LAK on r2SCAN geometries gives an H atom (neighbours Zn at 1.69 Å (which has 4 O), Ga at 2.10 Å (4 O); nearest O at 2.20 and 2.25 Å) with the most spin in its sphere at interstitial H (charge 0; as H on metal; nearest metals Zn at 1.7 Å, Ga at 2.1 Å, Zn at 2.8 Å, Ga at 3.2 Å and In at 3.4 Å) in InGaZnO4 (amorphous, quench rate = 3 K/ps) (remark: a learned potential made the glass; this form is never the stable one in HSE06) a ¹H Fermi contact hyperfine coupling of 876 MHz, a principal hyperfine parameter Aii of ¹H (smallest in magnitude) of 874 MHz, an intermediate-magnitude principal value of the ¹H hyperfine tensor of 876 MHz and a ¹H hyperfine interaction along the principal axis of strongest coupling of 879 MHz.

DFT (r2SCAN) gives an H atom (neighbours Ga at 1.62 Å (which has 3 O), Zn at 1.79 Å (3 O); nearest O at 2.58 and 2.61 Å) at an O vacancy holding one H (charge 0; as H on metal; the missing O was bonded to 2 Ga and 1 Zn; nearest metals Ga at 1.8 Å, Ga at 2.0 Å, Zn at 2.4 Å, Ga at 3.1 Å and Ga at 3.1 Å) in a-GaZnO (Ga:Zn = 5:1) (remark: not checked against measurements; a learned potential made the glass; this form is never the stable one in HSE06) a ¹H Fermi contact hyperfine coupling of 6.3 MHz, a principal hyperfine parameter Aii of ¹H (smallest in magnitude) of 4.1 MHz, an intermediate-magnitude principal value of the ¹H hyperfine tensor of 5.0 MHz and a ¹H hyperfine interaction along the principal axis of strongest coupling of 9.9 MHz.

LAK on r2SCAN geometries predicts that an H atom (neighbours In at 1.76 Å (which has 4 O), Zn at 1.91 Å (4 O); nearest O at 2.34 and 2.77 Å) at an O vacancy holding one H (charge 0; as H on metal; the missing O was bonded to 1 In and 2 Zn; nearest metals Zn at 1.8 Å, In at 2.2 Å, Zn at 2.5 Å, Zn at 2.8 Å and Zn at 3.0 Å) in amorphous In-Ga-Zn oxide (In:Ga:Zn = 1:3:6) (remark: not checked against measurements; a learned potential made the glass; it may ionize in a larger cell; this form is never the stable one in HSE06) has a ¹H Fermi contact hyperfine coupling of 8.4 MHz, a principal hyperfine parameter Aii of ¹H (smallest in magnitude) of 6.8 MHz, an intermediate-magnitude principal value of the ¹H hyperfine tensor of 7.4 MHz and a ¹H hyperfine interaction along the principal axis of strongest coupling of 10.8 MHz.